optB88-vdW on rev-vdW-DF2 geometries run on bare Ir(111) substrate, ordered monolayer of the sulfonic acid C6H6O3S (R-SO3H → RSO3* + ½ H2, R = phenyl), 3.93 molecules/nm², 2 per cell (remark: not checked against measurements; a thicker slab probably binds a little more strongly) finished: per-molecule reaction energy ΔE_r (from the uncoated surface and gaseous reactant, ΔE_r < 0 favorable) = -1.35 eV
optB88-vdW on rev-vdW-DF2 geometries run on bare Rh(111) substrate, ordered monolayer of the phosphonic acid C6H7O3P (R-PO(OH)2 → RPO3* + H2, R = phenyl), 4.02 molecules/nm², 2 per cell (remark: not checked against measurements) finished: per-molecule reaction energy ΔE_r (from the uncoated surface and gaseous reactant, ΔE_r < 0 favorable) = -1.42 eV
optB88-vdW on rev-vdW-DF2 geometries run on wurtzite ZnO, clean (10-10) surface, ordered monolayer of the thiol C12H10S (R-SH → RS* + H*, R = biphenyl-4-yl, H* on a surface anion), 2.39 molecules/nm², 2 per cell (remark: not checked against measurements) finished: per-molecule reaction energy ΔE_r (from the uncoated surface and gaseous reactant, ΔE_r < 0 favorable) = -2.91 eV
BEEF-vdW on rev-vdW-DF2 geometries run on clean GaN(10-10), ordered monolayer of the sulfonic acid C18H38O3S (R-SO3H → RSO3* + H*, R = octadecyl, H* on a surface anion), 3.04 molecules/nm², 1 per cell (remark: not checked against measurements) finished: per-molecule reaction energy ΔE_r (from the uncoated surface and gaseous reactant, ΔE_r < 0 favorable) = -4.81 eV